{"compound": "Rb2K2BeAsP", "space_group": "R3m", "method": "r²SCAN+D4", "static permittivity": 8}
{"compound": "CaTi2Ir2", "space_group": "I4/mmm", "method": "optB88-vdW", "density of states within about 0.2 eV of the Fermi level [states/eV per atom]": 0.844}
{"compound": "W3TiC4", "space_group": "Cmmm", "method": "optB86b-vdW", "energy of formation [eV/atom]": -0.2}
{"compound": "Sn2HfSiO8", "space_group": "Imm2", "method": "evGW0@r²SCAN", "calculated smallest direct gap [eV]": 4.298}
{"compound": "Be5ZnO6", "space_group": "P31m", "method": "mBJ", "calculated band gap [eV]": 6.8}
{"compound": "Ti4Ir", "space_group": "I4/m", "method": "PBEsol", "lowest optical phonon at the zone centre (negative if imaginary) [cm⁻¹]": 154.1}
{"compound": "SrPtAl3", "space_group": "I4mm", "method": "PBEsol", "remark": "without LO-TO splitting", "top optical phonon [cm-1]": 316}
{"compound": "Cu2HgSnSeSTe2", "space_group": "P1", "method": "r²SCAN", "energy of formation [eV/atom]": -0.3}